Computed values

crystal & space group & case & method & lowest static phonon frequency in the supercell at room temperature (SCPH, machine-learned potential) [cm-1] & lowest cell-doubling ω_static (SCPH, 300 K, MLIP) [cm-1] & static frequency of the lowest Γ-point optical phonon, if polar, at room temperature from SCPH with a machine-learned potential [cm-1] & anharmonicity score σ^A with quantum zero-point fluctuations at room temperature from SCPH using an MLIP & vibrational contribution to the free energy at room temperature by SCPH with a machine-learned force field (MLFF) [meV per atom] & dynamical stabilization temperature (SCPH, machine-learned potential) [K] \\
\hline
Bi4SSe5 & C2/m & temperature: 300 & PET-MAD, anharmonic (SCPH), on a structure that the potential relaxed and DFT didn't & 10 & 15 & 22 & 0.36 & -69.0 & 40 \\